| Crystal | Symmetry | Case | Method | Result |
|---|---|---|---|---|
| Al3P2As | I-4m2 | +1% biaxial strain in the (001) plane | PBEsol | lowest ω_opt(Γ) (< 0 if imaginary) 103.2 cm-1; average κ_L at room temperature 42.59 W/m-K; lattice thermal conductivity perpendicular to the c axis at room temperature 48.62 W/m-K; κ_l,avg (300 K, no isotope scattering) 42.59 W/m-K |
| Mo-Co compound MoCo3 | I4/mmm, #139 | - | PBEsol | lowest ω_opt(Γ) (< 0 if imaginary) 201.1 cm-1 |
| ordered PbSe0.5Te0.5 | R-3m, #166 | -3% biaxial strain in the (0001) plane | PBEsol | lowest ω_opt(Γ) (< 0 if imaginary) 40.13 cm-1 |
| Sn4PbSi3 | R3m | on the lattice of Sn4GeSi3 | HSE06 | lowest ω_opt(Γ) (< 0 if imaginary) 24.46 cm-1 |